DFT results

Q: What does harmonic transition-state theory on RPBE//rev-vdW-DF2 give for the reaction Rh(acac)(cod)* → Rh(acac)* + cod* on Rh(211) (acac: acetylacetonate, cod: 1,5-cyclooctadiene) (remark: only an estimate, as no saddle converged)?
A: The log10 of the forward rate constant in s⁻¹ (200 °C) is 1.0, the log10 of the forward rate constant in s⁻¹ (300 °C) is 3.4, the log10 of the forward rate constant in s⁻¹ (400 °C) is 5.1, the log10 of the backward rate constant in s⁻¹ (300 °C, per site at unit coverages) is -8.1 and the log10 of the reaction probability per collision from the gas (300 °C) is -16.9.

Task: estimate the harmonic transition-state theory on optB88-vdW//rev-vdW-DF2 result for the reaction CCO* → C2* + O* on Ru(0001) (remark: the same calculation in rev-vdW-DF2 missed its lab check on barriers).
Answer: log10 of the forward rate constant in s⁻¹ (200 °C) -9.1, log10 of the forward rate constant in s⁻¹ (300 °C) -5.5, log10 of the forward rate constant in s⁻¹ (400 °C) -2.9 and log10 of the backward rate constant in s⁻¹ (300 °C, per site at unit coverages) -5.3

Task: estimate the harmonic transition-state theory on RPBE//rev-vdW-DF2 result for the reaction Rh(Me-amd)(CO)* → Rh(CO)* + Me-amd* on Al/Rh-terminated RhAl(110) (Me-amd: N,N'-dimethylacetamidinate).
Answer: log10 of the forward rate constant in s⁻¹ (200 °C) 11.4, log10 of the forward rate constant in s⁻¹ (300 °C) 11.8, log10 of the forward rate constant in s⁻¹ (400 °C) 12.0 and log10 of the backward rate constant in s⁻¹ (300 °C, per site at unit coverages) 10.8

Q: What does harmonic transition-state theory on r2SCAN+rVV10//rev-vdW-DF2 give for dissociation of adsorbed CCC into adsorbed C2 and adsorbed C on the Si-terminated (112) surface of tetragonal WSi2 (remark: the same calculation in rev-vdW-DF2 missed its lab check on barriers; the surface itself rearranges)?
A: The log10 of the forward rate constant in s⁻¹ (200 °C) is -8.6, the log10 of the forward rate constant in s⁻¹ (300 °C) is -4.8, the log10 of the forward rate constant in s⁻¹ (400 °C) is -2.1 and the log10 of the backward rate constant in s⁻¹ (300 °C, per site at unit coverages) is 4.6.

Task: estimate the harmonic transition-state theory on r2SCAN+rVV10//rev-vdW-DF2 result for the decomposition of surface-bound HCOOH to surface-bound HCOO and H on Mo(110) with 10.7 coadsorbed O atoms per nm² (surface cell area 1.12 nm²) (remark: the same calculation in rev-vdW-DF2 missed its lab check on clean surfaces' barriers; the layer rearranges into a lower form than its reference; the layer has a lower arrangement that the search missed; counts from the reactant's rearranged layer; the top may be too high, as its layer is in a higher form than the reactant's).
Answer: log10 of the forward rate constant in s⁻¹ (200 °C) 2.9, log10 of the forward rate constant in s⁻¹ (300 °C) 4.7, log10 of the forward rate constant in s⁻¹ (400 °C) 6.0 and log10 of the backward rate constant in s⁻¹ (300 °C, per site at unit coverages) -6.3

Q: What does harmonic transition-state theory on r2SCAN+rVV10//rev-vdW-DF2 give for the reaction Ti(NH2)CpCl3* → TiCp(NH)Cl3* + H* on N/Ti-terminated TiN(100) (remark: the same calculation in rev-vdW-DF2 missed its lab check on barriers)?
A: The log10 of the forward rate constant in s⁻¹ (200 °C) is -2.5, the log10 of the forward rate constant in s⁻¹ (300 °C) is 0.1, the log10 of the forward rate constant in s⁻¹ (400 °C) is 2.0 and the log10 of the backward rate constant in s⁻¹ (300 °C, per site at unit coverages) is 5.5.

Task: estimate the harmonic transition-state theory on r2SCAN+rVV10//rev-vdW-DF2 result for Al(Me-amd)(CH3)2* → Al(Me-amd)(CH3)* + CH3* on the Al/Sc-terminated Al3Sc(111) surface (Me-amd: N,N'-dimethylacetamidinate) (remark: the same calculation in rev-vdW-DF2 missed its lab check on barriers).
Answer: log10 of the forward rate constant in s⁻¹ (200 °C) 8.1, log10 of the forward rate constant in s⁻¹ (300 °C) 9.1, log10 of the forward rate constant in s⁻¹ (400 °C) 9.8, log10 of the backward rate constant in s⁻¹ (300 °C, per site at unit coverages) 5.1 and log10 of the reaction probability per collision from the gas (300 °C) -0.5

Q: What does harmonic transition-state theory on r2SCAN+rVV10//rev-vdW-DF2 give for the dissociation of SiCl2OCH(CH2N(CH3)2)(CH3)* into dmap* and SiCl2* on Ni/Si-terminated NiSi(111) (dmap: 1-dimethylamino-2-propoxide) (remark: the same calculation in rev-vdW-DF2 missed its lab check on barriers)?
A: The log10 of the forward rate constant in s⁻¹ (200 °C) is 7.7, the log10 of the forward rate constant in s⁻¹ (300 °C) is 8.5, the log10 of the forward rate constant in s⁻¹ (400 °C) is 9.1 and the log10 of the backward rate constant in s⁻¹ (300 °C, per site at unit coverages) is 5.4.

Task: estimate the harmonic transition-state theory on r2SCAN+rVV10//rev-vdW-DF2 result for the reaction Al(C2H5)2(dmap)* → Al(C2H5)2* + dmap* on Al-terminated θ-CuAl2(001) (dmap: 1-dimethylamino-2-propoxide) (remark: the same calculation in rev-vdW-DF2 missed its lab check on barriers; the barrier may be too low, as DFT didn't follow the whole path; the barrier may be far too high, as the path may not begin at the reactant's lowest pose; an earlier saddle may be higher).
Answer: log10 of the forward rate constant in s⁻¹ (200 °C) -1.8, log10 of the forward rate constant in s⁻¹ (300 °C) 0.8, log10 of the forward rate constant in s⁻¹ (400 °C) 2.6, log10 of the backward rate constant in s⁻¹ (300 °C, per site at unit coverages) 0.4 and log10 of the reaction probability per collision from the gas (300 °C) -1.7

Task: estimate the harmonic transition-state theory on RPBE//rev-vdW-DF2 result for the reaction CH3C(O)NCH* → CH3C(O)N* + CH* on Ni(111).
Answer: log10 of the forward rate constant in s⁻¹ (200 °C) 1.8, log10 of the forward rate constant in s⁻¹ (300 °C) 3.8, log10 of the forward rate constant in s⁻¹ (400 °C) 5.2 and log10 of the backward rate constant in s⁻¹ (300 °C, per site at unit coverages) -0.5

Q: What does harmonic transition-state theory on RPBE//rev-vdW-DF2 give for HCOO(ads) → CO2(ads) + H(ads) on the Ir(111) surface?
A: The log10 of the forward rate constant in s⁻¹ (200 °C) is 1.6, the log10 of the forward rate constant in s⁻¹ (300 °C) is 3.6, the log10 of the forward rate constant in s⁻¹ (400 °C) is 5.1 and the log10 of the backward rate constant in s⁻¹ (300 °C, per site at unit coverages) is -2.8.

Task: estimate the harmonic transition-state theory on RPBE//rev-vdW-DF2 result for HF_ads → F_ads + H_ads on Mo5Si3(110), Si-terminated.
Answer: log10 of the forward rate constant in s⁻¹ (200 °C) 7.0, log10 of the forward rate constant in s⁻¹ (300 °C) 7.8, log10 of the forward rate constant in s⁻¹ (400 °C) 8.3, log10 of the backward rate constant in s⁻¹ (300 °C, per site at unit coverages) -2.3 and log10 of the reaction probability per collision from the gas (300 °C) -5.6

Q: What does harmonic transition-state theory on r2SCAN+rVV10//rev-vdW-DF2 give for RuO4(ads) → RuO3(ads) + O(ads) on Al-terminated RuAl(100) (remark: the same calculation in rev-vdW-DF2 missed its lab check on barriers; the surface itself rearranges; the barrier may be too low, as DFT didn't follow the whole path)?
A: The log10 of the forward rate constant in s⁻¹ (200 °C) is 5.3, the log10 of the forward rate constant in s⁻¹ (300 °C) is 6.7 and the log10 of the forward rate constant in s⁻¹ (400 °C) is 7.7.

Q: What does harmonic transition-state theory on rev-vdW-DF2 give for the reaction Ta(NH)F3* → TaF3* + NH* on N-terminated ε-TaN(10-11) (remark: this method missed its lab check on barriers; the saddle has no imaginary mode on a rigid slab)?
A: The log10 of the forward rate constant in s⁻¹ (200 °C) is 5.8, the log10 of the forward rate constant in s⁻¹ (300 °C) is 7.1, the log10 of the forward rate constant in s⁻¹ (400 °C) is 7.9 and the log10 of the backward rate constant in s⁻¹ (300 °C, per site at unit coverages) is 8.1.

Q: What does harmonic transition-state theory on RPBE//rev-vdW-DF2 give for SiClI2(ads) → SiClI(ads) + I(ads) on Si-terminated NiSi2(111)?
A: The log10 of the forward rate constant in s⁻¹ (200 °C) is 7.0, the log10 of the forward rate constant in s⁻¹ (300 °C) is 8.0, the log10 of the forward rate constant in s⁻¹ (400 °C) is 8.7 and the log10 of the backward rate constant in s⁻¹ (300 °C, per site at unit coverages) is 6.3.

Task: estimate the harmonic transition-state theory on optB88-vdW//rev-vdW-DF2 result for the reaction cyclo[C(O)CHCHCHCHCHCHCH]* + O* → cyclo[C(O)CCHCHCHCHCHCH]* + OH* on Cu(111) (remark: the same calculation in rev-vdW-DF2 missed its lab check on barriers).
Answer: log10 of the forward rate constant in s⁻¹ (200 °C, per site at unit coverages) 2.8, log10 of the forward rate constant in s⁻¹ (300 °C, per site at unit coverages) 4.7, log10 of the forward rate constant in s⁻¹ (400 °C, per site at unit coverages) 6.0 and log10 of the backward rate constant in s⁻¹ (300 °C, per site at unit coverages) 5.8

Task: estimate the harmonic transition-state theory on r2SCAN+rVV10//rev-vdW-DF2 result for on-surface decomposition Co(CH3N(CH2)CH2CH2N(CH3)CH3)* → Co* + CH3N(CH2)CH2CH2N(CH3)CH3* over Co/Si-terminated CoSi(100) (remark: the same calculation in rev-vdW-DF2 missed its lab check on barriers; the energy of spin polarization is rev-vdW-DF2's; may be too high, as its change with spin is borrowed; DFT didn't follow the whole path; the slab's lower magnetic state isn't used).
Answer: log10 of the forward rate constant in s⁻¹ (200 °C) -12.4, log10 of the forward rate constant in s⁻¹ (300 °C) -8.0, log10 of the forward rate constant in s⁻¹ (400 °C) -4.9 and log10 of the backward rate constant in s⁻¹ (300 °C, per site at unit coverages) 1.0

Task: estimate the harmonic transition-state theory on rev-vdW-DF2 result for the surface step Ti(CH3)2* + H* ⟶ Ti(CH3)* + CH4* on C54-type TiSi2(111) terminated by Si (remark: this method missed its lab check on barriers; a lower path, on which other bonds change too, may exist).
Answer: log10 of the forward rate constant in s⁻¹ (200 °C, per site at unit coverages) 4.8, log10 of the forward rate constant in s⁻¹ (300 °C, per site at unit coverages) 6.4, log10 of the forward rate constant in s⁻¹ (400 °C, per site at unit coverages) 7.5 and log10 of the backward rate constant in s⁻¹ (300 °C, per site at unit coverages) -1.1

Task: estimate the harmonic transition-state theory on optB88-vdW//rev-vdW-DF2 result for the decomposition of adsorbed SiIN(C(CH3)(NCH(CH3)2))(CH(CH3)2) to adsorbed N,N'-diisopropylacetamidinate and adsorbed SiI on the silicon-terminated (111) surface of CoSi2 (iPr-amd: N,N'-diisopropylacetamidinate) (remark: the same calculation in rev-vdW-DF2 missed its lab check on barriers).
Answer: log10 of the forward rate constant in s⁻¹ (200 °C) -0.3, log10 of the forward rate constant in s⁻¹ (300 °C) 2.0, log10 of the forward rate constant in s⁻¹ (400 °C) 3.6 and log10 of the backward rate constant in s⁻¹ (300 °C, per site at unit coverages) 4.5

Task: estimate the harmonic transition-state theory on RPBE//rev-vdW-DF2 result for dissociation of adsorbed CH3CH(O)CH2NCH into adsorbed CH3CH(O)CH2NC and an adsorbed H atom on Ni-terminated δ-Ni2Si(100) (axes b < a < c).
Answer: log10 of the forward rate constant in s⁻¹ (200 °C) 3.7, log10 of the forward rate constant in s⁻¹ (300 °C) 5.5, log10 of the forward rate constant in s⁻¹ (400 °C) 6.7 and log10 of the backward rate constant in s⁻¹ (300 °C, per site at unit coverages) 5.7

Task: estimate the harmonic transition-state theory on optB88-vdW//rev-vdW-DF2 result for the reaction HF* → F* + H* on Al-terminated γ-TiAl(110) (remark: the same calculation in rev-vdW-DF2 missed its lab check on barriers).
Answer: log10 of the forward rate constant in s⁻¹ (200 °C) 10.5, log10 of the forward rate constant in s⁻¹ (300 °C) 10.7, log10 of the forward rate constant in s⁻¹ (400 °C) 10.8, log10 of the backward rate constant in s⁻¹ (300 °C, per site at unit coverages) -4.1 and log10 of the reaction probability per collision from the gas (300 °C) -0.8

Q: What does harmonic transition-state theory on r2SCAN+rVV10//rev-vdW-DF2 give for CH3NCH2* → CH3NCH* + H* on Si-terminated TiSi(210) (b < c < a) (remark: the same calculation in rev-vdW-DF2 missed its lab check on barriers)?
A: The log10 of the forward rate constant in s⁻¹ (200 °C) is 5.9, the log10 of the forward rate constant in s⁻¹ (300 °C) is 7.2, the log10 of the forward rate constant in s⁻¹ (400 °C) is 8.1, the log10 of the backward rate constant in s⁻¹ (300 °C, per site at unit coverages) is 8.2 and the log10 of the reaction probability per collision from the gas (300 °C) is 0.0.

Q: What does harmonic transition-state theory on optB88-vdW//rev-vdW-DF2 give for the reaction SiH2N(CH3)2* → N(CH3)2* + SiH2* on Sc/Si-terminated ScSi(010) (axes c < a < b) (remark: the same calculation in rev-vdW-DF2 missed its lab check on barriers; the program warned about an electronic state; no saddle, as the path falls straight to the products)?
A: The log10 of the forward rate constant in s⁻¹ (200 °C) is 10.6, the log10 of the forward rate constant in s⁻¹ (300 °C) is 11.0, the log10 of the forward rate constant in s⁻¹ (400 °C) is 11.2 and the log10 of the backward rate constant in s⁻¹ (300 °C, per site at unit coverages) is 8.9.

Task: estimate the harmonic transition-state theory on rev-vdW-DF2 result for the reaction Ru(CH3C(O)CC(CH3)O)(acac)(CO)2* → Ru(acac)(CO)2* + CH3C(O)CC(CH3)O* on Ru/Si-terminated CsCl-type RuSi(110) (acac: acetylacetonate) (remark: this method missed its lab check on barriers).
Answer: log10 of the forward rate constant in s⁻¹ (200 °C) 11.6, log10 of the forward rate constant in s⁻¹ (300 °C) 11.7, log10 of the forward rate constant in s⁻¹ (400 °C) 11.9 and log10 of the backward rate constant in s⁻¹ (300 °C, per site at unit coverages) 3.7

Task: estimate the harmonic transition-state theory on RPBE//rev-vdW-DF2 result for the step c-[C(CH)CCHCHCH](ad) → c-[C(CH)CCCHCH](ad) + H(ad) on the Si-terminated (011) facet of IrSi (b < a < c).
Answer: log10 of the forward rate constant in s⁻¹ (200 °C) 0.1, log10 of the forward rate constant in s⁻¹ (300 °C) 2.3, log10 of the forward rate constant in s⁻¹ (400 °C) 3.9 and log10 of the backward rate constant in s⁻¹ (300 °C, per site at unit coverages) 4.4

Task: estimate the harmonic transition-state theory on RPBE//rev-vdW-DF2 result for Mo(HF)(NH)F5* dissociation to Mo(NH)F5* + HF* on β-Mo2N(001) (Mo/N termination) (remark: a bond is so stretched that an adsorbate may be little more than its pieces; only an estimate, as no saddle converged).
Answer: log10 of the forward rate constant in s⁻¹ (200 °C) 12.2, log10 of the forward rate constant in s⁻¹ (300 °C) 12.2 and log10 of the forward rate constant in s⁻¹ (400 °C) 12.2

Task: estimate the harmonic transition-state theory on r2SCAN+rVV10//rev-vdW-DF2 result for Co(CH2CHCH)(CO)3* → Co(CO)3* + CH2CHCH* on Co(0001) (remark: the same calculation in rev-vdW-DF2 missed its lab check on barriers; its magnetic state may differ from rev-vdW-DF2's; the saddle is mainly another motion than the bond's breaking).
Answer: log10 of the forward rate constant in s⁻¹ (200 °C) 10.2, log10 of the forward rate constant in s⁻¹ (300 °C) 10.7 and log10 of the forward rate constant in s⁻¹ (400 °C) 11.1

Q: What does harmonic transition-state theory on rev-vdW-DF2 give for TiF2* + H* → TiF* + HF* on Al-terminated Al3Ti(110) (remark: this method missed its lab check on barriers; the saddle is only one stage's, and another may be higher; DFT didn't follow the whole path)?
A: The log10 of the forward rate constant in s⁻¹ (200 °C, per site at unit coverages) is -9.5, the log10 of the forward rate constant in s⁻¹ (300 °C, per site at unit coverages) is -5.3, the log10 of the forward rate constant in s⁻¹ (400 °C, per site at unit coverages) is -2.3 and the log10 of the backward rate constant in s⁻¹ (300 °C, per site at unit coverages) is 10.5.